crystal & space group & system & method & remark & result \\
\hline
K₂SrSnBr₆ & R3, rhombohedral & Te-for-Br substitution (site 2 of 2), Te doping level: 8.33% & PBEsol+D3(BJ) & - & net spin moment of the cell 1 μB; largest spin moment on one atom 0.396 μB \\
HfTeSe₄ & C2/m, monoclinic & neutral Se monovacancy (next to 2 Hf and 1 Te), 36-atom host supercell, chemical potentials taken from the elemental phases & vdW-DF3-opt1 & doubtful: it includes the strain energy of another functional's geometry & defect formation energy 1.8 eV \\
BeCdZn2S4 & Cm & neutral S vacancy (site 5 of 8), 32-atom cell & PBEsol & - & computed widest gap near the Fermi level 1.650 eV; computed gap between filled and empty levels 1.650 eV \\
ordered Hf₀.₂₅Zr₀.₁₂₅Ti₀.₆₂₅N & R3m, rhombohedral & - & PET-OMAD-S (machine-learned potential) & - & shear modulus (Hill average) 149.6 GPa; Young's modulus (Hill average) 375.1 GPa; elastic constant C11 441.7 GPa; elastic constant C12 131.7 GPa; elastic constant C13 186.1 GPa; elastic constant C33 393.8 GPa \\
Cu₃AgZn₂Zr₂Se₈ & C2, monoclinic & - & PET-OMat-S (machine-learned potential) & - & shear modulus (Hill average) 13.27 GPa; Young's modulus (Hill average) 36.88 GPa; highest zone-centre vibration of the computed cell 260.7 cm⁻¹; energy of mixing from Cu2ZnZrSe4 and Ag2ZnZrSe4 in the Fmm2 structure 3.019 meV/atom; Poisson's ratio (Hill average) 0.390; longitudinal speed of sound in a polycrystal 3.721 km/s \\
PtNi₄Cu₄ & I4/mmm, tetragonal & - & PBEsol & - & density of states within about 0.2 eV of the Fermi level 1.106 states/eV per atom \\
YAgSe2 & P-3m1 & (11-20) surface, 16.1 Å film & HSE06 & - & surface energy 0.6 J/m² \\
RuAgO4 & P-1 & (010) surface, 4.8 Å film & PBEsol+DMFT & - & largest lasting moment of a d shell in the paramagnet 0.198 μB; largest instantaneous moment of a d shell 1.641 μB \\
WMo₂VSe₈ & P3m1, trigonal & - & rVV10 & - & density of states within about 0.4 eV of the Fermi level 0.171 states/eV per atom; spin polarisation near the Fermi level -24.86 %; largest spin moment on one atom 0.925 μB \\
Cs₂NaVI₆ & P3̄m1, trigonal & neutral Cs self-interstitial, supercell of 30 atoms & HSE06 & - & net spin moment of the cell 7 μB; largest spin moment on one atom 2.762 μB \\
WCu₄Al₃(110) slab & P4/mmm, tetragonal & 3.9 Å thick & HSE06 & - & density of states within about 0.2 eV of the Fermi level 0.297 states/eV per atom \\
YTlGeBr6 & - & (11-20) film, about 14 Å thick (on the ordered crystal's own axes), with I for the outermost Br & HSE06 & - & ionization potential 6.8 eV \\
ordered Cd₀.₈Zn₀.₂Se₀.₂Te₀.₈ & Cm, monoclinic & neutral Te monovacancy (site 1 of 4), 30-atom host supercell, chemical potentials taken from the elemental phases & r2SCAN & doubtful: it includes the strain energy of another functional's geometry & defect formation energy 2.6 eV \\
NiCdF6 & R-3 & neutral Cd-on-Ni antisite, 32-atom cell, from the pure elements & PBEsol & - & defect formation energy 2.4 eV \\
Ca₂MnFe₃C₄ & C2, monoclinic & - & PET-OMat-S (machine-learned potential) & - & bulk modulus 186 GPa \\
ZrSnSe₄ & Pmn2₁, orthorhombic & Ti-for-Zr substitution, 1-in-4 replacement & r2SCAN+D3(BJ) & - & substitution energy 0.9 eV \\